Compound & Symmetry & Case & Theory & Result & measured \\
\hline
WCu5 & R-3c & - & MACE-MPA-0 (machine-learned potential) & elastic stiffness coefficient c$_{44}$ 42.46 GPa; Poisson's ratio from the Hill-averaged bulk and shear moduli 0.369; longitudinal acoustic velocity (polycrystalline average) 4.791 km s⁻¹; speed of sound (shear waves, polycrystal) 2.182 km s⁻¹; Debye temperature from elastic constants 314.6 K & - \\
C & Fd-3m & +3% uniaxial strain along [001] & PBEsol0 & calculated lowest direct band-gap energy E$_{dir}$ 7.403 eV & unstrained C (diamond, Fd-3m): smallest direct gap = 7.4 eV (298 K) \\
SnCd$_3$S$_2$Te$_2$ & #123 & at a pressure of 0.5 GPa & DFT (LDA) & calculated VBM–CBM gap 0.00 eV & - \\
AlTi$_3$C & #221 & - & DFT-PBEsol & density of states within about 0.2 eV of the Fermi energy 0.582 states/eV per atom & - \\